crystal, symmetry, case, theory, result
orthorhombic PbSe, "Cmcm, orthorhombic", -, rev-vdW-DF2, lowest optical phonon at the zone centre (negative if imaginary) 29.97 cm⁻¹
SiGe, Pmma, +3.6% shear strain between [010] and [100], MACE-MPA-0 (machine-learned potential), lowest optical phonon at the zone centre (negative if imaginary) 106.7 cm⁻¹
orthorhombic Ag2AuSn, "Pmm2, orthorhombic", -, SevenNet-0 (machine-learned potential), lowest optical phonon at the zone centre (negative if imaginary) 29.41 cm⁻¹
C15 ZrMo2, "Fd-3m, cubic", "biaxial ε∥ = -0.8%, (001) plane", EAM (force field), lowest optical phonon at the zone centre (negative if imaginary) 123.3 cm⁻¹
Pd3HgC, Pm-3m, -, DFT (PBE), lowest optical phonon at the zone centre (negative if imaginary) 88.75 cm⁻¹
tetragonal WNi, "P4/mmm, tetragonal", "biaxial ε∥ = -3.6%, (001) plane", PET-OMat-S (machine-learned potential), lowest optical phonon at the zone centre (negative if imaginary) 160.6 cm⁻¹
Sr2ZrHfO6, Amm2, -, MACE-MPA-0 (machine-learned potential), lowest optical phonon at the zone centre (negative if imaginary) 18.60 cm⁻¹
hexagonal Tl3ClBr2, "P-6m2, hexagonal", "ε_biax = +2.4% in the (0001) plane, all other strains zero", PET-MAD-S 1.6 (machine-learned potential), lowest optical phonon at the zone centre (negative if imaginary) 19.71 cm⁻¹
Ni4Co4CN, P4/mmm, -, MACE-MPA-0 (machine-learned potential), lowest optical phonon at the zone centre (negative if imaginary) 63.54 cm⁻¹
rhombohedral Nb3V3As2, "R32, rhombohedral", -, DFT (PBE), lowest optical phonon at the zone centre (negative if imaginary) 133.2 cm⁻¹
tetragonal ordered Sc0.75Al0.25N, "I4/mmm, tetragonal", "biaxial ε∥ = -0.5%, (001) plane", DFT (PBEsol), lowest optical phonon at the zone centre (negative if imaginary) 126.5 cm⁻¹
SnGe2Si3N8, C2/m, "+3.6% uniaxial strain along [100], other dimensions held", DFT (PBEsol), lowest optical phonon at the zone centre (negative if imaginary) 102.8 cm⁻¹
tetragonal Co2ZrSi6, "I4/mmm, tetragonal", -, DFT (PBE), lowest optical phonon at the zone centre (negative if imaginary) 133.3 cm⁻¹
trigonal Al3PAs2, "P3m1, trigonal", with the lattice vectors of Ga3PAs2, MACE-MPA-0 (machine-learned potential), lowest optical phonon at the zone centre (negative if imaginary) 74.68 cm⁻¹
rhombohedral ordered Hf0.8Ti0.2C, "R-3m, rhombohedral", -, SevenNet-l3i5 (machine-learned potential), lowest optical phonon at the zone centre (negative if imaginary) 78.00 cm⁻¹
KMgP, P4/nmm, -, DFT (PBE), lowest optical phonon at the zone centre (negative if imaginary) 104.5 cm⁻¹; mean electronic relative permittivity 6.049; long-wavelength refractive index (mean over directions) 2.459
orthorhombic LuGaPAs, "Pmm2, orthorhombic", "biaxial ε∥ = -1.6%, (010) plane", DFT (PBEsol), lowest optical phonon at the zone centre (negative if imaginary) 38.93 cm⁻¹
monoclinic ordered BiSbSe1.5Te1.5, "Cm, monoclinic", -, PBE+D3(BJ), lowest optical phonon at the zone centre (negative if imaginary) 33.23 cm⁻¹
tetragonal VO2, "I4_1/amd, tetragonal", -, DFT (PBE), lowest optical phonon at the zone centre (negative if imaginary) 81.91 cm⁻¹
rhombohedral ordered InSe0.5S0.5, "R3m, rhombohedral", +1.5% [0001] uniaxial strain, DFT-LDA, lowest optical phonon at the zone centre (negative if imaginary) 42.34 cm⁻¹
monoclinic AlB2N2P, "Cm, monoclinic", -, PET-OMat-S (machine-learned potential), lowest optical phonon at the zone centre (negative if imaginary) -74.90 cm⁻¹
rhombohedral Sr4ZrO6, "R-3c, rhombohedral", -, SevenNet-l3i5 (machine-learned potential), lowest optical phonon at the zone centre (negative if imaginary) 67.06 cm⁻¹
cubic LiPbH3, "Pm-3m, cubic", -, DFT (PBEsol), lowest optical phonon at the zone centre (negative if imaginary) -364.0 cm⁻¹
monoclinic ordered Cs0.5K0.5GeBr3, "Pm, monoclinic", -, PET-OMAD-S (machine-learned potential), lowest optical phonon at the zone centre (negative if imaginary) 12.65 cm⁻¹
tetragonal LuSi2NbO8, "I-4m2, tetragonal", -, MACE-MPA-0+D3(BJ) (machine-learned potential), lowest optical phonon at the zone centre (negative if imaginary) 125.3 cm⁻¹
orthorhombic Na2WO4, "Cmcm, orthorhombic", -, PET-OMat-S (machine-learned potential), lowest optical phonon at the zone centre (negative if imaginary) 25.59 cm⁻¹
fluorite-type CoSi2, Fm-3m, +1% biaxial strain in the (001) plane, PET-OMat-S (machine-learned potential), lowest optical phonon at the zone centre (negative if imaginary) 298.3 cm⁻¹
rhombohedral K4ZnP2, "R-3m, rhombohedral", "biaxial ε∥ = +1%, (0001) plane", DFT (PBEsol), lowest optical phonon at the zone centre (negative if imaginary) 50.59 cm⁻¹
tetragonal Th2BiO2I, "P4mm, tetragonal", -, DFT (PBEsol), lowest optical phonon at the zone centre (negative if imaginary) 74.00 cm⁻¹
monoclinic ordered In0.25Ga0.5Al0.25Sb, "Cm, monoclinic", -, PET-MAD-S 1.6 (machine-learned potential), lowest optical phonon at the zone centre (negative if imaginary) 40.01 cm⁻¹
orthorhombic Ag5CuBi2, "Pmm2, orthorhombic", -, PET-MAD-S 1.6 (machine-learned potential), lowest optical phonon at the zone centre (negative if imaginary) 28.34 cm⁻¹
hexagonal CuGaS2, "P6_3/mmc, hexagonal", -, SevenNet-l3i5 (machine-learned potential), lowest optical phonon at the zone centre (negative if imaginary) 16.30 cm⁻¹